DFT results

Compound, Symmetry, Method, Calculated least direct gap [eV]
CaCO3, P212121, DFT-HSE06, 7.14
AlAuSiTe4, C2, DFT-HSE06, 1.00